bixbyite In₂O₃, vacancy-mediated Be diffusion on the In sublattice, charge state -4; RPA+ on HSE06's orbitals (remark: The guest and the vacancy have formal charges of one sign, so they may repel, and be kept together only by the definition; this method missed its lab check); Em (3D) 1.99 eV
orthorhombic YF₃ in Pnma, orthorhombic, Ga interstitial migration, charge state +1; HSE06 hybrid DFT; energy barrier for migration along [0 1 0] 0.60 eV
CaGe2O5 in Pbam, Cl on O's site, site 4g at 0.16 0.06 0; r2SCAN with HSE06 band edges (remark: further charges may be stable); unpaired-electron count n_unp at a net charge of +1 0.00; unpaired-electron count n_unp at a net charge of 0 1
InGaZnO₄ in P2/m, monoclinic, Mg–Al complex (Mg_Zn–Al_Zn), modeled as an ordered alloy; r2SCAN meta-GGA; energy of the lowest-lying structure found with net charge +1 and pair distance 4.61 Å, referenced to the closest pair 0.02 eV; energy of the lowest-lying structure found with net charge +1 and pair distance 4.68 Å, referenced to the closest pair 0.02 eV